Ti₃SnO₈ (P2)
functional: DFT-HSE06
calculated band gap: 4.04 eV

Ba₂CaH₂O₂ (I4/mmm)
functional: DFT-HSE06
calculated band gap: 4.15 eV

HfSi (Cmcm)
functional: DFT-PBEsol
calculated band gap: 0.00 eV

Ag₂Ga₂SeS₃ (C2)
functional: DFT-HSE06
calculated band gap: 2.06 eV

NiGa₂ (Im3̄m)
functional: DFT-r2SCAN
calculated band gap: 0.00 eV

HfGeO₄ (I4₁/amd)
functional: G0W0 with spin-orbit coupling
calculated band gap: 6.89 eV

BiOsSe (P2₁/c)
functional: DFT-HSE06
calculated band gap: 1.20 eV

PbIn₁₅O₂₄ (P1)
functional: DFT-HSE06
calculated band gap: 0.94 eV

Cu₁₂Sb₃AsS₁₆ (Amm2)
functional: DFT-HSE06
calculated band gap: 0.48 eV

LiMgSn₂Ta₃WO₁₆ (P4̄2₁m)
functional: DFT-r2SCAN
calculated band gap: 3.08 eV

ReGe₂ (C2/m)
functional: DFT-r2SCAN
calculated band gap: 0.00 eV

Mg₃WN₄ (Pm)
functional: DFT-HSE06
calculated band gap: 4.30 eV